Calculated properties

a free-standing (001) film of 6 cation layers cut from polar orthorhombic (Pca21) Hf0.5Zr0.5O2, polar axis c, Hf and Zr in alternate planes, 1×2 cell, with 2 × (OH⁻ added on the positive face and H⁺ added on the negative face), doped with 1 Ti for Hf per 53 Å² cell, dopants in the middle layers | LDA on r2SCAN+rVV10 geometries (remark: not checked against measurements; sensitive to the arrangement of H; its sign can depend on which middle layer the dopants took) | vacuum-level step change ΔΔE_vac (doped minus undoped, positive minus negative side of the polarisation) 0.12 eV
unsupported 6-cation-layer (001) slab cleaved from ferroelectric o-HfO$_2$ (Pca21), polar axis c, 1×2 cell, with 2 × (OH⁻ added on the positive face and H⁺ added on the negative face), doped with 1 Al for Hf and 1 interstitial H per 52 Å² cell, dopants in the middle layers | r2SCAN on r2SCAN+rVV10 geometries (remark: not checked against measurements; sensitive to the arrangement of H; its sign can depend on which middle layer the dopants took) | vacuum-level step change ΔΔE_vac (doped minus undoped, positive minus negative side of the polarisation) 0.08 eV
unsupported 6-cation-layer (001) slab cleaved from ferroelectric o-HfO$_2$ (Pca21), polar along c, 1×2 in-plane supercell, 2 ion pairs adsorbed (OH⁻ on the positive side, H⁺ on the negative side), 2 substitutional dysprosium on hafnium sites and 1 oxygen vacancy per 52 Å² supercell, dopants in the cation plane nearest the negative polar surface | LDA on r2SCAN+rVV10 geometries (remark: not checked against measurements; sensitive to the arrangement of H) | vacuum-level step change ΔΔE_vac (doped minus undoped, positive minus negative side of the polarisation) -0.15 eV
unsupported 6-cation-layer (001) slab cleaved from ferroelectric o-HfO$_2$ (Pca21), polar c axis, 1×2 cell, 2 OH⁻ on the P+ face, 2 H⁺ on the P− face and 1 Ce_Hf per 52 Å², Ce in the P+ surface cation layer | r2SCAN+rVV10 (remark: not checked against measurements; sensitive to the arrangement of H) | vacuum-level step change ΔΔE_vac (doped minus undoped, positive minus negative side of the polarisation) 0.02 eV
unsupported 6-cation-layer (001) slab cleaved from ferroelectric o-Hf$_{0.5}$Zr$_{0.5}$O$_2$ (Pca21), polar axis c, Hf and Zr in alternate planes, 1×2 cell, with 2 × (OH⁻ added on the positive face and H⁺ added on the negative face), doped with 2 N for O and 1 O vacancy per 53 Å² cell, dopants in the outermost cation layer at the polarization's negative face | LDA on r2SCAN+rVV10 geometries (remark: not checked against measurements; includes a lasting rearrangement of the host; sensitive to the arrangement of H) | vacuum-level step change ΔΔE_vac (doped minus undoped, positive minus negative side of the polarisation) -1.03 eV
unsupported 6-cation-layer (001) slab cleaved from ferroelectric o-Hf$_{0.5}$Zr$_{0.5}$O$_2$ (Pca21), polar axis c, Hf and Zr in alternate planes, 1×2 cell, with 2 × (OH⁻ added on the positive face and H⁺ added on the negative face), doped with 2 La for Hf and 1 O vacancy per 53 Å² cell, dopants in the middle layers | PBEsol on r2SCAN+rVV10 geometries (remark: not checked against measurements; the doped film is only metastable; sensitive to the arrangement of H; its sign can depend on which middle layer the dopants took) | vacuum-level step change ΔΔE_vac (doped minus undoped, positive minus negative side of the polarisation) -0.08 eV
a free-standing (001) film of 6 cation layers cut from polar orthorhombic (Pca21) Hf0.5Zr0.5O2, polar axis c, Hf and Zr in alternate planes, 1×2 cell, with 2 × (OH⁻ added on the positive face and H⁺ added on the negative face), doped with 2 Gd for Hf and 1 O vacancy per 53 Å² cell, dopants in the outermost cation layer at the polarization's positive face | LDA on r2SCAN+rVV10 geometries (remark: not checked against measurements; includes a lasting rearrangement of the host; sensitive to the arrangement of H) | vacuum-level step change ΔΔE_vac (doped minus undoped, positive minus negative side of the polarisation) -0.02 eV
unsupported 6-cation-layer (100) slab cleaved from ferroelectric o-Hf$_{0.5}$Zr$_{0.5}$O$_2$ (Pca21), polar axis c, Hf and Zr in alternate planes, 1×2 cell, bare, doped with 1 Si for Hf per 51 Å² cell, dopants in the middle layers | LDA on r2SCAN+rVV10 geometries (remark: not checked against measurements; includes the doped film's leaving its phase; its sign can depend on which middle layer the dopants took) | vacuum-level offset relative to its undoped value (high-E$_{vac}$ face minus low-E$_{vac}$ face, labelled prior to doping) -0.04 eV
unsupported 6-cation-layer (001) slab cleaved from ferroelectric o-HfO$_2$ (Pca21), polarization axis c, 1×2 in-plane supercell with 2 OH⁻ bound to the positively poled face and 2 H⁺ to the negatively poled face, 1 Ti replacing Hf per 52 Å² in the latter's outermost cation layer | LDA on r2SCAN+rVV10 geometries (remark: not checked against measurements; sensitive to the arrangement of H) | vacuum-level step change ΔΔE_vac (doped minus undoped, positive minus negative side of the polarisation) -0.02 eV
unsupported 6-cation-layer (001) slab cleaved from ferroelectric o-HfO$_2$ (Pca21), polar c axis, 1×2 cell, 2 OH⁻ on the P+ face and 2 H⁺ on the P− face, 2 Sc_Hf + 1 V_O per 52 Å² cell, Sc in the outermost cation layer of the P+ face | r2SCAN+rVV10 (remark: not checked against measurements; sensitive to the arrangement of H) | vacuum-level step change ΔΔE_vac (doped minus undoped, positive minus negative side of the polarisation) -0.07 eV
unsupported 6-cation-layer (001) slab cleaved from ferroelectric o-Hf$_{0.5}$Zr$_{0.5}$O$_2$ (Pca21), polar axis c, Hf and Zr in alternate planes, 1×2 cell, with 2 × (OH⁻ added on the positive face and H⁺ added on the negative face), doped with 1 Ge for Hf per 53 Å² cell, dopants in the outermost cation layer at the polarization's negative face | r2SCAN+rVV10 (remark: not checked against measurements; includes a lasting rearrangement of the host; sensitive to the arrangement of H) | vacuum-level step change ΔΔE_vac (doped minus undoped, positive minus negative side of the polarisation) -1.29 eV
a free-standing (001) film of 6 cation layers cut from polar orthorhombic (Pca21) HfO2, polar axis c, 1×2 cell, with 2 × (OH⁻ added on the positive face and H⁺ added on the negative face), doped with 1 La for Hf and 1 F for O per 52 Å² cell, dopants in the middle layers | PBEsol on r2SCAN+rVV10 geometries (remark: not checked against measurements; sensitive to the arrangement of H; its sign can depend on which middle layer the dopants took) | vacuum-level step change ΔΔE_vac (doped minus undoped, positive minus negative side of the polarisation) -1.09 eV
unsupported 6-cation-layer (001) slab cleaved from ferroelectric o-ZrO$_2$ (Pca21), polarization axis c, 1×2 in-plane supercell with 2 OH⁻ bound to the positively poled face and 2 H⁺ to the negatively poled face, 1 Ti replacing Zr per 53 Å² in the latter's outermost cation layer | r2SCAN+rVV10 (remark: not checked against measurements; sensitive to the arrangement of H) | vacuum-level step change ΔΔE_vac (doped minus undoped, positive minus negative side of the polarisation) -0.02 eV
unsupported 6-cation-layer (001) slab cleaved from ferroelectric o-HfO$_2$ (Pca21), polar axis c, 1×2 cell, with 2 × (OH⁻ added on the positive face and H⁺ added on the negative face), doped with 1 N for O and 1 F for O per 52 Å² cell, dopants in the outermost cation layer at the polarization's negative face | r2SCAN+rVV10 (remark: not checked against measurements; sensitive to the arrangement of H) | vacuum-level step change ΔΔE_vac (doped minus undoped, positive minus negative side of the polarisation) -0.92 eV
a free-standing (001) film of 6 cation layers cut from polar orthorhombic (Pca21) HfO2, polar axis c, 1×2 cell, with 2 × (OH⁻ added on the positive face and H⁺ added on the negative face), doped with 1 Mg for Hf and 1 O vacancy per 52 Å² cell, dopants in the outermost cation layer at the polarization's negative face | LDA on r2SCAN+rVV10 geometries (remark: not checked against measurements; sensitive to the arrangement of H) | vacuum-level step change ΔΔE_vac (doped minus undoped, positive minus negative side of the polarisation) -0.08 eV
a free-standing (001) film of 6 cation layers cut from polar orthorhombic (Pca21) Hf0.5Zr0.5O2, polar axis c, Hf and Zr in alternate planes, 1×2 cell, with 2 × (OH⁻ added on the positive face and H⁺ added on the negative face), doped with 1 Sr for Hf and 1 O vacancy per 53 Å² cell, dopants in the outermost cation layer at the polarization's positive face | r2SCAN on r2SCAN+rVV10 geometries (remark: not checked against measurements; includes a lasting rearrangement of the host; sensitive to the arrangement of H) | vacuum-level step change ΔΔE_vac (doped minus undoped, positive minus negative side of the polarisation) 0.56 eV
a free-standing (001) film of 6 cation layers cut from polar orthorhombic (Pca21) ZrO2, polar axis c, 1×2 cell, with 2 × (OH⁻ added on the positive face and H⁺ added on the negative face), doped with 2 N for O and 1 O vacancy per 53 Å² cell, dopants in the outermost cation layer at the polarization's positive face | LDA on r2SCAN+rVV10 geometries (remark: not checked against measurements; includes a lasting rearrangement of the host; sensitive to the arrangement of H) | vacuum-level step change ΔΔE_vac (doped minus undoped, positive minus negative side of the polarisation) 0.53 eV
unsupported 6-cation-layer (001) slab cleaved from ferroelectric o-ZrO$_2$ (Pca21), polarization axis c, 1×2 in-plane supercell with 2 OH⁻ bound to the positively poled face and 2 H⁺ to the negatively poled face, 1 Ge replacing Zr per 53 Å² in the latter's outermost cation layer | LDA on r2SCAN+rVV10 geometries (remark: not checked against measurements; sensitive to the arrangement of H) | vacuum-level step change ΔΔE_vac (doped minus undoped, positive minus negative side of the polarisation) -0.98 eV
unsupported 6-cation-layer (001) slab cleaved from ferroelectric o-HfO$_2$ (Pca21), polar c axis, 1×2 cell, 2 OH⁻ on the P+ face and 2 H⁺ on the P− face, 2 In_Hf + 1 V_O per 52 Å² cell, In in the outermost cation layer of the P+ face | r2SCAN+rVV10 (remark: not checked against measurements; includes a lasting rearrangement of the host; sensitive to the arrangement of H) | vacuum-level step change ΔΔE_vac (doped minus undoped, positive minus negative side of the polarisation) 0.70 eV
a free-standing (001) film of 6 cation layers cut from polar orthorhombic (Pca21) ZrO2, polar axis c, 1×2 cell, with 2 × (OH⁻ added on the positive face and H⁺ added on the negative face), doped with 2 Al for Zr and 1 O vacancy per 53 Å² cell, dopants in the outermost cation layer at the polarization's positive face | r2SCAN+rVV10 (remark: not checked against measurements; includes a lasting rearrangement of the host; sensitive to the arrangement of H) | vacuum-level step change ΔΔE_vac (doped minus undoped, positive minus negative side of the polarisation) 0.03 eV
a free-standing (001) film of 6 cation layers cut from polar orthorhombic (Pca21) ZrO2, polar axis c, 1×2 cell, with 2 × (OH⁻ added on the positive face and H⁺ added on the negative face), doped with 1 Sr for Zr and 1 O vacancy per 53 Å² cell, dopants in the outermost cation layer at the polarization's negative face | r2SCAN+rVV10 (remark: not checked against measurements; sensitive to the arrangement of H) | vacuum-level step change ΔΔE_vac (doped minus undoped, positive minus negative side of the polarisation) -0.76 eV
a free-standing (001) film of 6 cation layers cut from polar orthorhombic (Pca21) HfO2, polar axis c, 1×2 cell, with 2 × (OH⁻ added on the positive face and H⁺ added on the negative face), doped with 1 Nb for Hf and 1 N for O per 52 Å² cell, dopants in the outermost cation layer at the polarization's negative face | r2SCAN on r2SCAN+rVV10 geometries (remark: not checked against measurements; sensitive to the arrangement of H) | vacuum-level step change ΔΔE_vac (doped minus undoped, positive minus negative side of the polarisation) -1.30 eV